According to SCAN, Y4Al3GaO12 (P-1) (remark: doubtful: it includes the strain energy of another functional's geometry) has an E<sub>form</sub> of -3.58 eV/atom.

According to DFT (PBEsol), Ba2Pt4InSn (P-3m1) has an E<sub>form</sub> of -0.66 eV/atom.

According to optB88-vdW, the (110) La<sub>5</sub>CS<sub>4</sub> surface (I4/m, tetragonal) (19.3 Å thick) has a work function Φ of 2.69 eV.

At the r²SCAN-L level, InMnTi<sub>2</sub> (P4/mmm, tetragonal) shows a density of electronic states g(E) within roughly 0.2 eV on either side of the Fermi level of 0.460 states/eV per atom and a mean Fermi speed of 2.437 10⁵ m/s.

At the vdW-DF2 level, RhIr<sub>2</sub>La<sub>4</sub> (C2/m, monoclinic) (remark: doubtful: it includes the strain energy of another functional's geometry) shows an E<sub>form</sub> of -0.80 eV/atom.

At the HSE06 hybrid DFT level, CuZr<sub>2</sub>S<sub>4</sub> (I4<sub>1</sub>/amd, tetragonal) shows a density of electronic states g(E) within roughly 0.4 eV on either side of the Fermi level of 0.321 states/eV per atom.

At the DFT (PBEsol) level, a neutral In vacancy (site 1 of 2) in In3Ga5Sb8 (P-4m2) (32-atom cell, from the pure elements) (remark: doubtful) shows an E<sub>f</sub> of 1.47 eV.

According to r2SCAN meta-GGA, Ir<sub>3</sub>NbY<sub>2</sub> (P6<sub>3</sub>/mmc, hexagonal) has a density of electronic states g(E) within roughly 0.4 eV on either side of the Fermi level of 0.639 states/eV per atom.